DFT results

Within r2SCAN ΔSCF on r2SCAN+rVV10 geometries, a surface Zn atom (bonded to O and 2 F, and to 2 F of the adsorbate; 2.7 Å below the adsorbate-free surface's top heavy atom) beside reacted F2 (split into 2 × F (on Zn)) on fluorinated ZnO(10-10) (wurtzite) with F at 11.9 per nm² (coverage 0.75 per nm²) (remark: its lab check passed, but had no case like this; the surface is metastable, as it has a lower form; other products may be lower) is found to have a Zn 2p3/2 BE shift from the substrate signal of 1.09 eV, a Zn 2p3/2 BE shift from the substrate line (initial-state part only) of 0.29 eV and a Zn 2p3/2 XPS shift due to final-state effects, measured from the substrate's own peak of 0.80 eV.

Within PBEsol ΔSCF on r2SCAN+rVV10 geometries, a Zn atom (in a molecule with no bond to the surface; bonded to 2 C) of intact adsorbed ZnEt2 on silylated SiO2 (α-cristobalite, (101) face) with 2.4 –OSi(CH₃)₃ and 2.4 residual OH per nm² (coverage 0.61 per nm²) (remark: not checked against measurements; one of several forms of this termination) is found to have a core-level Zn 2p3/2 binding-energy shift relative to Zn bonded to 2 C in gaseous ZnEt2 of -1.69 eV.

A Zn atom (in C2H5Zn; bonded to C, and to 3 O of the surface) of the adsorbed product of the step O-H* + ZnEt2 → O-ZnEt* + C2H6 on hydroxylated (001) face of monoclinic-phase HfO2 bearing 7.6 bridging OH groups per square nanometer (coverage 0.95 per nm²) was studied in PBEsol ΔSCF on r2SCAN+rVV10 geometries (remark: not checked against measurements; the product may have lower forms), where its core-level Zn 2p3/2 binding-energy shift relative to Zn bonded to 2 C in gaseous ZnEt2 equals -2.08 eV.

Within PBEsol ΔSCF on r2SCAN+rVV10 geometries, a Zn atom (in C2H5Zn; bonded to C, and to C of the surface) of the adsorbed product of the step C-H* + ZnEt2 → C-ZnEt* + C2H6 on H-terminated diamond(111) surface, one H atom per outermost C atom (coverage 1.14 per nm²) (remark: not checked against measurements; the product may have lower forms) is found to have a core-level Zn 2p3/2 binding-energy shift relative to Zn bonded to 2 C in gaseous ZnEt2 of -2.11 eV.